First-principles data

According to hybrid DFT (HSE06), KBC5 in Pmm2 has a calculated energy band gap of 0.30 eV. According to DFT (r2SCAN), Pb3BiNiNb3O13 in Cc (temperature: 300) (remark: without scattering by spins) has a max. principal κL (300 K, BTE, r2SCAN) of 1.02 W m-1 K-1, a mean κ_lat at 300 K with no phonon–isotope scattering (r2SCAN phonon BTE) of 0.94 W m-1 K-1, a lattice thermal conductivity along the a axis at 300 K from the Boltzmann transport equation with r2SCAN of 0.90 W m-1 K-1, a r2SCAN lattice thermal conductivity κL in the b direction at 300 K from the phonon Boltzmann equation of 0.89 W m-1 K-1 and a κL along c at 300 K (r2SCAN-BTE) of 1.01 W m-1 K-1. According to DFT (r2SCAN), ZnMg2O3 in I4/mmm, tetragonal has a mass per unit volume of 4.75 g/cm^3 and an E_coh of 4.73 eV/atom. According to DFT (r2SCAN), Fe3Co9Si4 in Pm-3m has a largest atomic magnetic moment of 3.02 Bohr magnetons, a spontaneous magnetization of 1.41 T, an absolute spin polarisation at the Fermi level of 83 % and a FM stabilisation energy against the most favourable competing order of 77 meV per magnetic atom. At the DFT (r2SCAN) level, Mg9Zn3N8 in P4/mmm shows a compression modulus of 90 GPa. At the r2SCAN+rVV10 level, NbLuO3 in Ima2, orthorhombic (no spin) shows a ΔHf of -3.35 eV/atom. At the HSE06 with spin-orbit coupling where it matters, over all directions level, Li2TiS3 in C2/m shows a me* of 0.96 m_0. According to r2SCAN+rVV10, TaHgHS2 in R3m, rhombohedral has a cell volume per atom of 17.8 Å3/atom. According to DFT (r2SCAN), the (110) surface of Ca2MgC3O9 in Cc, monoclinic (remark: perhaps lowered by a distortion) has a surface energy σ of 0.82 J m⁻². At the DFT (r2SCAN) level, LuS in P-6m2, hexagonal shows a signed spin polarisation of the current (majority +, minority −) of 1 %, a min. plasma freq. over all directions of 2.92 eV, a largest principal plasma frequency of 3.19 eV, a ρλ product of 29.8 10⁻¹⁶ Ω m², a product of bulk resistivity and mean free path along the most favourable axis of 26.7 10⁻¹⁶ Ω m² and a ρλ figure of merit along the least favorable axis of 31.6 10⁻¹⁶ Ω m². According to PET-MAD scaled to r2SCAN+U, in a cluster expansion on structures that the potential relaxed and DFT didn't, AgCuRh2O4 in R-3m (pair: Ag Cu) (remark: for two elements that lie mostly apart) has a critical temperature for disordering from a machine-learned interatomic potential's cluster expansion, scaled to density functional theory of 990 K and a DFT-scaled temperature for complete loss of chemical long-range order from an MLIP cluster expansion (CE) of 1070 K. According to r2SCAN+rVV10, Al4AgNaK2S8 in P-1, triclinic has a calculated energy band gap of 2.99 eV. At the DFT (r2SCAN) level, IrRh2 in P63/mmc, hexagonal shows an intermediate-to-maximum principal plasma frequency ratio of 1, an integrated solar absorptance A_sol of an optically flat surface of 19 %, a light transmittance τv of a layer of thickness 10 nm under daylight illumination of 10 %, a plasmonic figure of merit −ε′/ε″ at 633 nm of 0.95, a reflectance (633 nm) of 80 % and a difference in reflectivity between polarization directions at a wavelength of 633 nm of 5 points. According to r2SCAN+rVV10, ordered Cd0.5Zn0.5Sb2 in F222, orthorhombic has a compression modulus of 40 GPa. At the HSE06+D3 level, Cu6Ge2HI7 in P3m1, trigonal shows a calculated energy band gap of 0.92 eV. According to r2SCANh, NiGe2SiO7 in P1 has a calculated energy band gap of 4.57 eV. At the DFT-PBEsol level, CaMg2Si4As6 in P312 shows a compression modulus of 64 GPa. According to r2SCAN+rVV10, InNaCl2 in Cm, monoclinic has a shear modulus G of 7 GPa and a Young's modulus E of 19 GPa. At the Boltzmann equation in PET-MAD, on a structure that the potential relaxed and DFT didn't level, AgSi4As3 in P-43m, cubic (temperature: 300, grain: 50) shows a directionally averaged lattice contribution to the thermal conductivity at 300 K (MLFF + BTE) of 2.18 W m-1 K-1, a lattice thermal conductivity (LTC) along the highest-LTC direction, MLFF-based BTE, 300 K of 2.18 W m-1 K-1, a lattice contribution to the thermal conductivity at 300 K, minimized over direction (Boltzmann equation, ML interatomic potential) of 2.18 W m-1 K-1, an anisotropy factor κ_lat(max)/κ_lat(min) at T = 300 K from the BTE with MLIP force constants of 1.00, a MLIP-BTE average κ_lat at 300 K with no isotope scattering of 2.18 W m-1 K-1 and a mean relative phonon linewidth at 300 K (BTE, machine-learning potential) of 2.94 %. At the r2SCAN, for the best-conducting or the mean polarisation level, Ti5O4N3 in C2/m, monoclinic (remark: above a zero of ε1 at 2.04 eV that is too damped to count) shows a lowest plasmon energy ħω_p (highest-conductivity or averaged polarization) of 12.60 eV. According to r2SCAN+rVV10, Bi3NaS5 in C2/m, monoclinic (remark: without LO-TO splitting) has a highest Γ-point phonon frequency of 271 cm^-1. According to DFT (r2SCAN), the (100) surface of GeAs in Pbam has a surface energy σ of 0.52 J m⁻². According to DFT-PBEsol, WV2Bi2Cs2O12 in C2/c, monoclinic has a shear modulus G of 19 GPa and a Young's modulus E of 48 GPa. At the hybrid DFT (HSE06) level, Ta2Hg2O7 pyrochlore shows a low-frequency dielectric constant of 125.7.